amorphous In-Zn oxide (In:Zn = 5:1), O atom (bonded to 3 In and 1 Zn at 2.07 to 2.42 Å), defect-free, quenched sample 1 | HSE06 on r2SCAN geometries (remark: such values missed their lab check; a learned potential made the glass) | ¹⁷O NMR quadrupolar coupling parameter C_Q: 3.76 MHz
gas-phase reaction In(acac)3 + HF → InF(acac)2 + Hacac, acac: acetylacetonato | ωB97M(2)//PBE0-D3(BJ) (remark: not checked against measurements) | reaction enthalpy change, ΔH_rxn (298 K): 42.1 kJ/mol
bare Si(100), with buckled dimers (p(2×2)), C atom (bonded to 2 H and 2 C; 3.0 Å above the adsorbate-free surface's top heavy atom) of intact adsorbed BuSH, coverage 0.85 per nm² | r2SCAN on r2SCAN+rVV10 geometries | ground-state QTAIM charge of C: 0.07 e | Bader atomic charge q(C) in the core-hole final state, hole charge counted: -1.05 e | change in adsorbate Bader electron population from the ground state to the core-hole state (overestimates electron transfer): 0.20
unsupported 5-cation-layer Hf0.5Zr0.5O2 (-111) slab cleaved from the monoclinic P21/c phase, Hf and Zr in alternate planes, with 2 × (O replaced by NH) on each face per 44 Å² cell | one-shot HSE06 on r2SCAN+rVV10 orbitals and geometries (remark: not checked against measurements) | surface energy (mean of both faces, relative to the crystal and free NH3 and H2O at 0 K): 1.8 J/m^2 | formation energy relative to bulk monoclinic P21/c and gas-phase NH3 and H2O at 0 K: 483.0 meV per cation | energy per O-to-NH exchange on the clean film by reaction with NH3 and loss of H2O (products minus reactants): 0.930 eV
Zn and Zr co-doped wurtzite AlN (12.5% and 12.5% of cation sites, respectively), stress-free, one quasi-random Al36Zn6Zr6N48 cell, single domain | DFT (r2SCAN) (remark: not checked against measurements) | e33: 2.08 C m⁻² | e31: -0.73 C m⁻² | e15: -0.28 C m⁻² | clamped-film piezoelectric coefficient e31,f: -1.63 C m⁻²
a-InZnO (In:Zn = 1:5), O atom (neighbours Zn at 1.89 Å (which has 3 O), Zn at 1.94 Å (3 O), Zn at 1.99 Å (4 O), In at 2.23 Å (6 O); 3.45 Å from the defect) at an O vacancy (charge +2; the missing O was bonded to 4 Zn; nearest metals Zn at 2.1 Å, Zn at 2.5 Å, Zn at 2.6 Å, Zn at 2.7 Å and Zn at 3.7 Å) | HSE06 ΔSCF on r2SCAN geometries (remark: not checked against measurements; a learned potential made the glass; includes a lasting rearrangement of the glass; without the cell's charged background, about 0.2 eV higher per unit of positive charge) | O 1s BE shift vs. mean O BE of the defect-free film: 0.72 eV
P-doped amorphous SiO2 (PSG) with eight Si atoms for every P atom (simulation cell Si32P4O74), one H2 molecule | rev-vdW-DF2 on r2SCAN+rVV10 geometries (remark: not checked against measurements; the glass is a bond-switching model) | solution energy at the most stable site (relative to the free gas, negative if bound, median of 5 cells): -0.14 eV
polar Pca2₁ phase of Hf0.5Zr0.5O2 with 6.25 cat.% Ge, clamped to the polar phase's (001) plane at +2% biaxial strain, in its own lowest orientation, one quasi-random Hf15Zr15Ge2O64 cell | r2SCAN+rVV10 | ECN(Ge): 5.6 | d_mean(Ge), bond length: 1.920 Å | ECN(Hf): 6.2 | d_mean(Hf), bond length: 2.116 Å | ECN(Zr): 6.4 | d_mean(Zr), bond length: 2.140 Å
alpha-Al2O3 (R-3c), Si_Al, charge -1, no free-carrier scattering, 1e20 defects/cm³, averaged over directions | PBEsol (partly with r2SCAN force constants) + T-matrix and Boltzmann transport (remark: the same calculation in r2SCAN missed its lab check on dopants that give free carriers; the defect's scattering is probably a little low; rough, as a distortion around the defect is nearly unstable) | lattice thermal conductivity κL at 300 K including only the force-constant perturbation of the defect: 23.2 W/(m·K)
amorphous InGaZnO4 of low density (4.75 g/cm³), O atom (neighbours Ga at 1.85 Å (which has 3 O), Ga at 1.87 Å (5 O), Zn at 1.90 Å (4 O); 2.91 Å from the defect) at interstitial H (charge -1; as H on metal; nearest metals Ga at 1.5 Å, In at 3.0 Å, Ga at 3.2 Å, Ga at 3.4 Å and Ga at 3.5 Å) | LAK ΔSCF on r2SCAN geometries (remark: not checked against measurements; a learned potential made the glass; usually not the lowest form at this charge; without the cell's charged background, about 0.2 eV higher per unit of positive charge) | O 1s BE shift vs. mean O BE of the defect-free film: -0.40 eV
isolated neutral Ar–Y atom pair, lowest electronic state found, head-on collision, by centre-of-mass energy | scalar-relativistic MP2 (remark: not checked against measurements) | internuclear separation at closest approach for E = 1 eV: 2.426 Å | internuclear separation at closest approach for E = 3 eV: 2.089 Å | internuclear separation at closest approach for E = 10 eV: 1.738 Å | internuclear separation at closest approach for E = 30 eV: 1.420 Å | internuclear separation at closest approach for E = 100 eV: 1.083 Å | internuclear separation at closest approach for E = 300 eV: 0.810 Å
α-cristobalite SiO2(101) with 4.9 Si-H per nm², surface Si atom (bonded to H and 3 O; 0.5 Å below the surface's top heavy atom; one of 4 alike) | r2SCAN+rVV10 | bonded Si–H distance: 1.47 Å | bonded Si–O distance: 1.62 Å
isolated neutral Be–Tc atom pair, lowest electronic state found, relative to the separate atoms | scalar-relativistic Hartree-Fock (remark: not checked against measurements) | interaction potential at an internuclear distance of 0.8 Å: 84.93 eV | interaction potential at an internuclear distance of 0.9 Å: 52.94 eV | interaction potential at an internuclear distance of 1 Å: 33.55 eV | interaction potential at an internuclear distance of 1.1 Å: 21.40 eV | interaction potential at an internuclear distance of 1.2 Å: 13.98 eV | interaction potential at an internuclear distance of 1.3 Å: 9.413 eV
the aqueous equilibrium [Zn(H2O)6]²⁺ + NH3 ⇌ [Zn(NH3)(H2O)5]²⁺ + H2O | PBE0-D3(BJ)/SMD//B3LYP-D4 with 12 explicit outer waters (remark: the same calculation in ωB97M-V/SMD missed its lab check; the method's mean absolute error on like measurements is 2.2 log units) | log stability constant (log₁₀ K) at 25 °C: 5.4
rutile TiO2, Cu_i, with the pure elements as reservoirs | rev-vdW-DF2 with HSE06 band edges (remark: a lower state may be missing; not checked against measurements) | defect formation energy at mid-gap: 0.94 eV | thermodynamically stable charge state at EF = E_VBM + Eg/2: 2 e
B2 ScAl | RPBE + Boltzmann transport (remark: the same calculation in r2SCAN missed its lab check) | electron mean free path λ at 295 K, from the ρλ product and the phonon-limited resistivity: 11.6 nm | λe (current-weighted, T = 295 K): 12.0 nm
cyclo[CH2CH2CH2CH2CH2CH2CHCH] surface species on iridium (111) | detailed balance with unit sticking on r2SCAN+rVV10//rev-vdW-DF2 (remark: the same calculation in rev-vdW-DF2 missed its lab check on binding energies) | log10 of the thermal desorption rate constant k_des in s⁻¹ at 200 °C: -2.9 | log10 of the thermal desorption rate constant k_des in s⁻¹ at 300 °C: 0.7 | log10 of the thermal desorption rate constant k_des in s⁻¹ at 400 °C: 3.2
AlN (wurtzite), B content 4.17% of cation sites, stress-free, one quasi-random Al46B2N48 cell, single domain | DFT (r2SCAN) (remark: not checked against measurements) | elastic stiffness coefficient c11 (Voigt notation): 414 GPa | elastic stiffness coefficient c12 (Voigt notation): 139 GPa | elastic stiffness coefficient c13 (Voigt notation): 107 GPa | elastic stiffness coefficient c33 (Voigt notation): 392 GPa | elastic stiffness coefficient c44 (Voigt notation): 125 GPa
ionizing collision of an electron with a free NHBr molecule producing NH + Br⁺ + 2e | ωB97M-V//ωB97X-D3(BJ) (remark: not checked against measurements) | thermodynamic threshold energy at 0 K: 13.80 eV
polar orthorhombic (Pca21) ZrO2 with In on 12.5% of the cation sites and compensating vacancies on 3.12% of the O sites, stress-free, one quasi-random Zr28In4O62 cell | DFT-LDA (remark: not checked against measurements) | unit-cell edge length a: 5.209 Å | b-axis length: 5.037 Å | c: 5.057 Å
vapor-phase elimination of atomic Cl from HfH2Cl to give HfH2 | ωB97M-V//ωB97X-D3(BJ) (remark: not checked against measurements; spin-contaminated) | 0 K bond dissociation energy: 5.40 eV
Ca and Hf co-doped wurtzite AlN (8.33% and 8.33% of cation sites, respectively), (0001) film at -2% biaxial strain, one quasi-random Al40Ca4Hf4N48 cell | r2SCAN+rVV10 | (Z*11 + Z*22)/2 of N, mean, with axis 3 along c: -2.62 e | mean c-axis Born effective charge of N: -2.77 e
Σ17 (410)[001] symmetric tilt grain boundary in L12 Al3Sc | RPBE (remark: not checked against measurements) | interfacial work of separation: 1.87 J/m^2
reaction Rh(acac)(cod)* → Rh(CH3C(O)CHC(CH2)O)(cod)* + H* on Rh(111) precovered with 0.6 acac per nm², 1.57 nm² cell, acac: acetylacetonate, cod: 1,5-cyclooctadiene | optB88-vdW//rev-vdW-DF2 (remark: the same calculation in rev-vdW-DF2 missed its lab check on clean surfaces' barriers) | barrier height from the adsorbed reactant to the transition state: 0.55 eV | ΔΔE_TS (covered − clean, each vs. gas phase): -0.01 eV